Computed values

Q: What does DFT-PBEsol give for a Te substitutional on Br in B2 CsBr (1-in-16 replacement)?
A: The net magnetic moment of the simulation cell (spin only) is 0.999 Bohr magnetons and the largest atomic spin magnetic moment is 0.403 Bohr magnetons.

Q: What does B3LYP give for a neutral Ag vacancy (next to 3 Br and 3 Cl) in Ag2LiCl2Br (P3m1) (24-atom cell) (remark: doubtful)?
A: The net magnetic moment of the simulation cell (spin only) is 1 Bohr magnetons.